Simulation summary

[HSE06-D3(BJ)//r2SCAN+rVV10] α-cristobalite SiO2(101) with 4.9 Q3 silanols (single Si-OH) per nm², reaction O-Co(EtCp)* + H2O → O-Co(OH)* + EtCpH (co-reactant's ligand exchange; following O-H* + Co(EtCp)2 → O-Co(EtCp)* + EtCpH; the grafted Co is bonded to one O and one OH of the surface), 1.63 nm² surface cell (remark: r2SCAN+rVV10 missed its lab check on barriers; a spin crossing wasn't calculated; its electronic state is in doubt): activation energy from the adsorbed state = 0.68 eV, ΔE‡_overall, largest rise from any state to a subsequent one, desorption step included = 1.14 eV